{"formula": "Ba2AgAl", "sg": "R3m", "xc": "r2SCAN+rVV10", "V/N [Å³/atom]": 40.8}
{"formula": "HgZnTe2", "sg": "P-4m2", "case": "Zn vacancy (V_{Zn}), growth conditions giving the lowest defect formation energy", "xc": "r2SCAN+rVV10 with HSE06 band edges", "remark": "further charges may be stable", "formation energy E_f of the defect with charge +3 for a Fermi level at the top of the valence band [eV]": 1.98, "formation energy E_f of the defect with charge +2 for a Fermi level at the top of the valence band [eV]": 1.66, "formation energy E_f of the defect with charge +1 for a Fermi level at the top of the valence band [eV]": 1.60, "formation energy E_f of the defect with charge 0 for a Fermi level at the top of the valence band [eV]": 1.27, "formation energy E_f of the defect with charge -2 for a Fermi level at the top of the valence band [eV]": 1.53}
{"formula": "strontium magnesium tungstate(100)", "sg": "Fm-3m", "case": "outermost layer a half layer of Sr2O2, subsurface MgWO4", "xc": "DFT (r2SCAN)", "onset of empty surface states below the bulk CB edge [eV]": 0.15, "isotropic surface stress f (tensile positive) [N/m]": 1.6}
{"formula": "Cu2GaAlTe4(110)", "sg": "I-4", "case": "outermost layer CuAlTe2, subsurface CuGaTe2, from the bulk band edges", "xc": "hybrid DFT (HSE06)", "VBM depth below vacuum [eV]": 5.32}